Simulation summary

[MS0] I6K2LaRb (R3): calculated VBM–CBM gap = 3.89 eV
[r2SCAN+rVV10] Ba2HfO6Ta (Fm-3m): calculated VBM–CBM gap = 0.00 eV
[HSE06] SrMgTi2SnO8 (Cm): calculated VBM–CBM gap = 4.59 eV
[HSE06] N3Ta2Ti2 (I4/mmm): calculated VBM–CBM gap = 0.00 eV
[HSE06] LaMoN3 (Pmc21): calculated VBM–CBM gap = 2.15 eV
[rev-vdW-DF2] CaIn2O6Ti (R3), at 6 GPa: calculated VBM–CBM gap = 2.95 eV
[HSE06] Li2NaO4Ta (C2/m): calculated VBM–CBM gap = 4.75 eV
[HSE06] KHI2 (R-3m): calculated VBM–CBM gap = 4.74 eV